Relaxed structures from a DFT study of the reaction C8H18O3P* + H2 → OctPO3H2 + H* at a full inhibitor layer of octylphosphonic acid (bound by OctPO3H2 → PC8H18O3* + ½ H2; 5.4 per nm²) on bare Cu(111)

They can include metastable forms and reference structures, such as a clean host or a free molecule. Learned potentials proposed many of the starting structures, and made any amorphous part.

A slab (C56Cu108H127O21P7), relaxed in r2SCAN+rVV10 with the first 54 atoms held:
319
Lattice="13.0813 0 0 -6.5407 11.3288 0 0 0 35" pbc="T T F"
Cu 2.907 0 6
Cu 7.267 0 6
Cu 11.628 0 6
Cu 0.727 1.259 6
Cu 5.087 1.259 6
Cu 9.448 1.259 6
Cu -1.454 2.518 6
Cu 2.907 2.518 6
Cu 7.267 2.518 6
Cu 0.727 3.776 6
Cu 5.087 3.776 6
Cu 9.448 3.776 6
Cu -1.454 5.035 6
Cu 2.907 5.035 6
Cu 7.267 5.035 6
Cu -3.634 6.294 6
Cu 0.727 6.294 6
Cu 5.087 6.294 6
Cu -1.454 7.553 6
Cu 2.907 7.553 6
Cu 7.267 7.553 6
Cu -3.634 8.811 6
Cu 0.727 8.811 6
Cu 5.087 8.811 6
Cu -5.814 10.07 6
Cu -1.453 10.07 6
Cu 2.907 10.07 6
Cu 1.454 0 8.055
Cu 5.814 0 8.055
Cu 10.174 0 8.055
Cu -0.727 1.259 8.055
Cu 3.634 1.259 8.055
Cu 7.994 1.259 8.055
Cu 1.454 2.518 8.055
Cu 5.814 2.518 8.055
Cu 10.174 2.518 8.055
Cu -0.727 3.776 8.055
Cu 3.634 3.776 8.055
Cu 7.994 3.776 8.055
Cu -2.907 5.035 8.055
Cu 1.454 5.035 8.055
Cu 5.814 5.035 8.055
Cu -0.727 6.294 8.055
Cu 3.634 6.294 8.055
Cu 7.994 6.294 8.055
Cu -2.907 7.553 8.055
Cu 1.454 7.553 8.055
Cu 5.814 7.553 8.055
Cu -5.087 8.811 8.055
Cu -0.727 8.811 8.055
Cu 3.634 8.811 8.055
Cu -2.907 10.07 8.055
Cu 1.454 10.07 8.055
Cu 5.814 10.07 8.055
Cu 4.357 0 10.126
Cu 2.19 1.231 10.104
Cu 10.879 1.237 10.127
Cu 6.524 1.255 10.101
Cu -0.027 2.503 10.103
Cu 4.355 2.484 10.071
Cu 8.717 2.505 10.088
Cu 2.153 3.765 10.134
Cu 6.531 3.763 10.124
Cu 10.899 3.776 10.092
Cu -0.012 5.018 10.082
Cu 4.327 5.015 10.108
Cu 8.702 5.034 10.132
Cu 2.188 6.283 10.096
Cu 6.519 6.263 10.093
Cu 4.353 7.549 10.061
Cu 8.726 7.512 10.083
Cu -0.024 7.554 10.108
Cu -2.18 8.786 10.09
Cu 2.184 8.805 10.147
Cu 6.551 8.809 10.087
Cu -0.004 10.037 10.085
Cu -4.37 10.075 10.105
Cu 4.342 10.069 10.114
Cu 2.171 11.304 10.132
Cu 6.533 11.291 10.111
Cu -2.189 6.281 10.176
Cu 0.724 6.301 12.027
Cu 7.271 7.535 12.049
Cu -3.644 8.772 12.035
Cu 5.119 8.802 12.047
Cu 11.672 0.011 12.146
Cu 0.743 1.254 12.061
Cu 2.89 2.492 12.139
Cu 11.55 2.485 12.124
Cu 7.281 2.56 12.113
Cu 5.022 3.75 12.111
Cu 9.465 3.796 12.082
Cu 5.09 6.273 12.073
Cu 2.941 7.55 12.124
Cu -1.487 10.029 12.079
Cu 0.686 11.259 12.056
Cu 9.391 1.242 12.158
Cu 5.066 1.292 12.22
Cu 0.695 3.716 12.166
Cu 2.816 4.999 12.196
Cu 7.212 5.023 12.182
Cu -1.433 5.05 12.152
Cu 9.423 6.281 12.244
Cu -1.472 7.56 12.233
Cu 0.76 8.781 12.162
Cu 7.284 10.018 12.216
Cu 2.955 10.074 12.241
Cu -3.645 11.304 12.197
H 4.29 2.583 13.106
O 6.1 0.3 13.798
O -0.298 4.422 13.846
O 4.338 7.008 13.784
O 8.057 1.899 13.883
O 11.937 0.161 14.137
O 0.919 8.702 14.115
O -3.368 11.046 14.14
O 10.731 3.002 14.226
O 7.009 5.138 14.202
O 2.413 5.419 14.21
O 9.311 6.197 14.228
O -1.473 7.847 14.238
O -5.426 9.568 14.234
O 3.248 10.133 14.291
P 7.096 1.033 14.714
H -0.49 1.406 14.768
P -1.032 3.492 14.827
H 5.644 4.982 14.773
P 3.698 6.023 14.774
H 1.03 6.134 14.885
H 6.344 9.31 14.888
P 8.249 5.491 15.04
P -0.134 8.019 14.965
H -2.757 8.469 15.006
P -4.22 10.139 15.005
P 4.556 10.518 14.971
H 1.995 10.754 15.019
H 9.393 3.637 15.089
O 4.691 4.86 15.12
O -0.118 2.255 15.172
O 5.404 9.241 15.29
H 5.511 2.625 15.442
O 0.41 6.636 15.48
O -3.39 8.957 15.618
O 1.354 11.319 15.559
O 8.822 4.177 15.701
C 6.278 2.031 15.948
H 1.14 0.521 16.12
H -1.866 5.234 16.142
H 7.135 7.292 16.053
H 2.714 7.72 16.052
H -1.001 9.793 16.226
H 10.147 0.866 16.283
H 7.041 2.733 16.301
C 3.379 6.887 16.3
C -1.266 4.35 16.38
C 7.742 6.472 16.457
C -0.437 8.896 16.494
C -4.743 11.047 16.467
C 4.207 11.314 16.529
H 4.331 7.329 16.61
H -0.287 4.726 16.683
H 2.702 0.216 16.834
H 4.839 0.648 16.769
H 11.701 0.353 16.924
H 8.648 6.938 16.859
H 0.526 9.24 16.881
H 1.918 5.464 17.004
C 5.687 1.248 17.119
H 10.331 2.95 17.125
H 6.096 5.231 17.133
H -2.04 7.564 17.088
H 2.632 9.952 17.105
H 6.788 9.741 17.229
C 2.782 6.007 17.395
H 6.429 0.542 17.506
C -1.906 3.532 17.503
C -1.189 8.077 17.545
C 6.983 5.719 17.552
C -5.394 10.247 17.596
C 3.488 10.454 17.563
H 3.513 5.25 17.699
H -1.177 2.813 17.894
H 4.497 2.882 17.872
H 7.618 4.917 17.947
H -0.533 7.294 17.939
H -4.712 9.458 17.933
H 4.156 9.662 17.92
C 5.245 2.172 18.247
H 10.008 5.192 18.186
H 1.717 7.662 18.237
H 8.923 0.792 18.311
H 5.931 7.448 18.299
H -2.331 9.746 18.251
H 0.162 0.651 18.422
H 6.104 2.778 18.568
C -2.407 4.436 18.622
C 2.349 6.838 18.591
C 6.561 6.64 18.693
C -1.691 8.962 18.675
C 3.006 11.314 18.718
C -5.765 11.141 18.777
H 3.228 7.311 19.049
H 3.808 0.838 19.13
H -1.565 4.992 19.056
H 7.45 7.135 19.11
H -0.842 9.485 19.138
H 1.685 0.27 19.189
H 10.408 0.479 19.189
H 0.705 5.586 19.175
H 9.08 3.153 19.281
H -3.322 7.701 19.288
H 1.329 10.107 19.306
C 4.686 1.417 19.444
H 4.927 5.423 19.391
H 5.665 9.949 19.469
C 1.585 6.05 19.642
C 9.928 3.695 19.723
C -2.46 8.205 19.746
H 5.422 0.677 19.787
C 5.819 5.91 19.805
C 2.215 10.559 19.771
C 6.571 10.407 19.884
H 2.202 5.219 20.01
H 10.579 2.928 20.163
H 3.616 3.103 20.248
H 6.449 5.096 20.189
H -1.832 7.404 20.158
H 2.809 9.721 20.16
H 7.184 9.574 20.251
H 8.793 5.402 20.37
H 0.54 7.755 20.424
H 7.744 0.973 20.516
H -3.564 9.908 20.46
C 4.305 2.325 20.605
H 4.807 7.649 20.586
H 12.147 0.831 20.683
C 9.421 4.621 20.82
C 1.142 6.921 20.808
C 8.329 0.134 20.918
C -2.936 9.108 20.874
H 5.198 2.857 20.959
C 5.409 6.811 20.963
C 6.185 11.304 21.054
H -2.812 5.149 21.272
H 2.025 7.382 21.27
H -2.07 9.615 21.32
H 9.221 0.586 21.37
H 2.759 1.068 21.413
H -0.532 5.711 21.41
H 6.304 7.269 21.404
H 0.551 0.401 21.503
H 7.776 3.388 21.464
H 8.508 7.871 21.524
H 0.074 10.327 21.549
H 3.721 5.642 21.609
H 4.46 10.181 21.678
C 3.662 1.581 21.767
C 8.634 3.908 21.911
C 0.35 6.176 21.87
C 4.631 6.073 22.045
C -3.702 8.374 21.964
C 0.981 10.756 21.994
H 4.337 0.788 22.115
C 5.382 10.576 22.123
H 0.952 5.347 22.265
H 9.256 3.123 22.36
H 5.223 5.22 22.398
H -3.075 7.573 22.376
H 1.554 9.902 22.38
H 7.521 5.632 22.542
H 5.944 9.699 22.469
H 2.634 3.282 22.58
H -0.703 7.894 22.613
H -4.796 10.08 22.675
H 6.555 1.188 22.75
C 3.302 2.489 22.935
H 3.667 7.805 22.882
H 11.011 0.999 22.975
C 8.14 4.851 23
C -0.095 7.075 23.017
C 7.136 0.346 23.145
C -4.159 9.29 23.091
C 4.257 6.949 23.233
C 11.568 0.119 23.321
H 4.207 2.997 23.288
H 8.996 5.373 23.442
H 0.787 7.55 23.463
H -3.288 9.804 23.513
H 8.045 0.786 23.573
H 6.49 3.616 23.677
H -1.753 5.838 23.66
H 5.168 7.375 23.667
H 12.49 0.504 23.772
H 1.733 1.244 23.761
H 7.31 8.023 23.792
H -1.108 10.519 23.822
H 2.564 5.767 23.899
H 3.282 10.322 23.945
C 2.649 1.741 24.089
C 7.352 4.144 24.094
C -0.875 6.328 24.088
C -4.902 8.551 24.194
C -0.195 10.962 24.232
C 3.486 6.191 24.305
C 4.216 10.7 24.37
H 3.317 0.97 24.482
H -0.26 5.551 24.55
H 7.97 3.402 24.606
H 4.081 5.363 24.7
H -4.259 7.804 24.667
H 0.391 10.15 24.672
H 6.983 4.848 24.843
H 4.772 9.841 24.753
H 2.39 2.412 24.91
H -1.219 6.997 24.88
H 6.057 0.312 25.036
H -5.255 9.233 24.971
H 3.216 6.839 25.142
H 10.502 0.011 25.218

A slab (C56Cu108H127O21P7), relaxed in r2SCAN+rVV10 with the first 54 atoms held:
319
Lattice="13.0813 0 0 -6.5407 11.3288 0 0 0 35" pbc="T T F"
Cu 2.907 0 6
Cu 7.267 0 6
Cu 11.628 0 6
Cu 0.727 1.259 6
Cu 5.087 1.259 6
Cu 9.448 1.259 6
Cu -1.454 2.518 6
Cu 2.907 2.518 6
Cu 7.267 2.518 6
Cu 0.727 3.776 6
Cu 5.087 3.776 6
Cu 9.448 3.776 6
Cu -1.454 5.035 6
Cu 2.907 5.035 6
Cu 7.267 5.035 6
Cu -3.634 6.294 6
Cu 0.727 6.294 6
Cu 5.087 6.294 6
Cu -1.454 7.552 6
Cu 2.907 7.552 6
Cu 7.267 7.552 6
Cu -3.634 8.811 6
Cu 0.727 8.811 6
Cu 5.087 8.811 6
Cu -5.814 10.07 6
Cu -1.454 10.07 6
Cu 2.907 10.07 6
Cu 1.454 0 8.056
Cu 5.814 0 8.056
Cu 10.174 0 8.056
Cu -0.727 1.259 8.056
Cu 3.634 1.259 8.056
Cu 7.994 1.259 8.056
Cu 1.454 2.518 8.056
Cu 5.814 2.518 8.056
Cu 10.174 2.518 8.056
Cu -0.727 3.776 8.056
Cu 3.634 3.776 8.056
Cu 7.994 3.776 8.056
Cu -2.907 5.035 8.056
Cu 1.454 5.035 8.056
Cu 5.814 5.035 8.056
Cu -0.727 6.294 8.056
Cu 3.634 6.294 8.056
Cu 7.994 6.294 8.056
Cu -2.907 7.552 8.056
Cu 1.454 7.552 8.056
Cu 5.814 7.552 8.056
Cu -5.087 8.811 8.056
Cu -0.727 8.811 8.056
Cu 3.634 8.811 8.056
Cu -2.907 10.07 8.056
Cu 1.454 10.07 8.056
Cu 5.814 10.07 8.056
Cu 4.357 -0.001 10.127
Cu 2.191 1.231 10.104
Cu 10.88 1.238 10.129
Cu 6.524 1.256 10.102
Cu -0.027 2.503 10.105
Cu 4.356 2.485 10.072
Cu 8.717 2.505 10.089
Cu 2.154 3.765 10.135
Cu 6.531 3.764 10.126
Cu 10.899 3.776 10.093
Cu -0.012 5.018 10.083
Cu 4.327 5.015 10.109
Cu 8.702 5.034 10.132
Cu 2.188 6.283 10.096
Cu 6.519 6.263 10.093
Cu 4.353 7.55 10.062
Cu 8.727 7.512 10.084
Cu -0.023 7.554 10.108
Cu -2.179 8.786 10.091
Cu 2.185 8.805 10.148
Cu 6.551 8.809 10.087
Cu -0.004 10.037 10.085
Cu -4.37 10.075 10.106
Cu 4.342 10.07 10.115
Cu 2.171 11.304 10.133
Cu 6.534 11.291 10.112
Cu -2.189 6.281 10.176
Cu 0.724 6.3 12.027
Cu 7.271 7.535 12.05
Cu -3.644 8.773 12.036
Cu 5.12 8.802 12.048
Cu 11.672 0.011 12.146
Cu 0.744 1.253 12.062
Cu 2.891 2.492 12.14
Cu 11.547 2.486 12.129
Cu 7.28 2.562 12.113
Cu 5.022 3.75 12.113
Cu 9.464 3.798 12.082
Cu 5.091 6.272 12.073
Cu 2.941 7.551 12.126
Cu -1.488 10.029 12.082
Cu 0.686 11.258 12.057
Cu 9.39 1.242 12.16
Cu 5.066 1.292 12.22
Cu 0.695 3.715 12.168
Cu 2.815 4.999 12.197
Cu 7.213 5.024 12.183
Cu -1.433 5.051 12.152
Cu 9.424 6.282 12.244
Cu -1.472 7.56 12.233
Cu 0.76 8.781 12.162
Cu 7.284 10.018 12.217
Cu 2.955 10.074 12.242
Cu -3.645 11.305 12.197
H 4.29 2.582 13.107
O 6.103 0.301 13.799
O -0.298 4.422 13.846
O 4.333 7.009 13.782
O 8.057 1.902 13.883
O 11.939 0.161 14.137
O 0.922 8.702 14.115
O -3.369 11.055 14.141
O 10.733 2.999 14.226
O 7.01 5.145 14.203
O 2.413 5.416 14.212
O 9.315 6.198 14.227
O -1.472 7.852 14.238
O -5.424 9.575 14.237
O 3.248 10.136 14.292
P 7.097 1.036 14.715
H -0.487 1.405 14.769
P -1.031 3.491 14.827
H 5.647 4.986 14.773
P 3.697 6.022 14.773
H 1.029 6.134 14.885
H 6.345 9.312 14.887
P 8.252 5.495 15.04
P -0.132 8.02 14.964
H -2.753 8.477 15.004
P -4.218 10.146 15.006
P 4.557 10.519 14.971
H 1.998 10.758 15.02
H 9.391 3.637 15.087
O 4.692 4.862 15.118
O -0.116 2.255 15.173
O 5.404 9.24 15.286
H 5.506 2.624 15.439
O 0.409 6.636 15.479
O -3.387 8.963 15.616
O 1.356 11.323 15.56
O 8.822 4.178 15.7
C 6.275 2.034 15.946
H 1.146 0.528 16.124
H -1.865 5.233 16.142
H 7.147 7.299 16.056
H 2.713 7.72 16.051
H -0.997 9.795 16.227
H 10.152 0.867 16.286
H 7.035 2.739 16.299
C 3.378 6.887 16.3
C -1.266 4.349 16.381
C 7.749 6.476 16.458
C -0.434 8.897 16.495
C -4.739 11.052 16.469
C 4.211 11.314 16.531
H 4.33 7.33 16.609
H -0.287 4.724 16.684
H 2.707 0.219 16.837
H 4.848 0.639 16.766
H 11.705 0.35 16.925
H 8.657 6.936 16.862
H 0.53 9.24 16.881
H 1.917 5.465 17.004
C 5.686 1.25 17.118
H 10.329 2.95 17.125
H 6.099 5.238 17.13
H -2.037 7.564 17.088
H 2.634 9.953 17.105
H 6.789 9.749 17.231
C 2.782 6.008 17.395
H 6.434 0.553 17.512
C -1.907 3.53 17.503
C -1.186 8.078 17.545
C 6.986 5.724 17.551
C -5.393 10.253 17.598
C 3.491 10.454 17.564
H 3.513 5.251 17.699
H -1.179 2.81 17.893
H 4.468 2.868 17.858
H 7.618 4.921 17.948
H -0.53 7.295 17.94
H -4.713 9.462 17.934
H 4.157 9.662 17.922
C 5.228 2.174 18.239
H 10.011 5.193 18.188
H 1.719 7.664 18.237
H -2.332 9.745 18.25
H 8.928 0.794 18.312
H 5.933 7.453 18.297
H 0.167 0.659 18.423
H 6.076 2.796 18.557
C -2.406 4.435 18.624
C 2.35 6.84 18.592
C 6.564 6.645 18.692
C -1.69 8.963 18.675
C 3.009 11.315 18.719
C -5.762 11.148 18.779
H 3.229 7.312 19.049
H 3.815 0.818 19.13
H -1.563 4.988 19.058
H 7.451 7.141 19.109
H -0.843 9.488 19.137
H 1.689 0.275 19.191
H 10.411 0.478 19.19
H 0.706 5.588 19.175
H 9.078 3.155 19.28
H -3.32 7.701 19.287
H 1.33 10.11 19.305
C 4.68 1.418 19.441
H 4.93 5.428 19.39
H 5.665 9.959 19.47
C 1.585 6.052 19.642
C 9.927 3.694 19.723
C -2.459 8.205 19.746
H 5.43 0.696 19.793
C 5.821 5.916 19.804
C 2.216 10.561 19.772
C 6.572 10.416 19.885
H 2.203 5.222 20.01
H 10.575 2.924 20.162
H 3.57 3.085 20.228
H 6.451 5.104 20.19
H -1.83 7.405 20.157
H 2.809 9.723 20.16
H 7.183 9.582 20.254
H 8.797 5.404 20.373
H 0.539 7.757 20.423
H 7.745 0.975 20.515
H -3.563 9.907 20.46
C 4.277 2.328 20.593
H 4.805 7.655 20.581
H 12.15 0.843 20.682
C 9.42 4.619 20.821
C 1.142 6.923 20.808
C 8.329 0.137 20.917
H 5.158 2.885 20.941
C -2.936 9.107 20.874
C 5.408 6.819 20.96
C 6.186 11.315 21.054
H -2.811 5.142 21.277
H 2.024 7.385 21.271
H -2.07 9.614 21.322
H 9.222 0.588 21.37
H 2.763 1.042 21.416
H -0.532 5.712 21.409
H 6.302 7.28 21.401
H 0.552 0.411 21.504
H 7.768 3.391 21.458
H 8.508 7.871 21.522
H 0.074 10.33 21.548
H 3.724 5.646 21.609
H 4.46 10.193 21.676
C 3.654 1.581 21.763
C 8.628 3.906 21.909
C 0.35 6.178 21.87
C 4.632 6.082 22.044
C -3.702 8.373 21.963
C 0.982 10.759 21.994
H 4.348 0.808 22.118
C 5.381 10.59 22.124
H 0.953 5.349 22.264
H 9.246 3.116 22.356
H 5.227 5.232 22.401
H -3.076 7.57 22.374
H 1.553 9.904 22.379
H 7.525 5.634 22.544
H 5.942 9.714 22.474
H 2.58 3.261 22.561
H -0.704 7.895 22.613
H -4.795 10.079 22.675
H 6.556 1.191 22.751
C 3.272 2.491 22.922
H 3.659 7.812 22.875
H 11.004 1.014 22.967
C 8.136 4.847 23.001
C -0.096 7.076 23.017
C 7.137 0.348 23.145
C -4.16 9.288 23.09
C 4.253 6.96 23.228
C 11.563 0.136 23.317
H 4.164 3.029 23.265
H 8.994 5.361 23.448
H 0.786 7.551 23.464
H -3.288 9.799 23.514
H 8.046 0.788 23.573
H 6.476 3.62 23.666
H -1.755 5.839 23.658
H 5.161 7.391 23.663
H 12.483 0.525 23.768
H 1.743 1.212 23.771
H 7.306 8.024 23.787
H -1.107 10.522 23.823
H 2.566 5.77 23.895
H 3.28 10.335 23.942
C 2.647 1.739 24.088
C 7.34 4.14 24.088
C -0.876 6.328 24.087
C -4.906 8.548 24.191
C -0.193 10.964 24.232
C 3.484 6.202 24.302
C 4.21 10.72 24.368
H 3.338 0.991 24.485
H -0.261 5.55 24.548
H 7.951 3.391 24.599
H 4.083 5.378 24.701
H -4.265 7.798 24.662
H 0.392 10.151 24.671
H 6.973 4.843 24.84
H 4.77 9.866 24.757
H 2.374 2.411 24.904
H -1.22 6.996 24.88
H 6.059 0.314 25.037
H -5.256 9.228 24.97
H 3.208 6.85 25.136
H 10.491 0.035 25.211
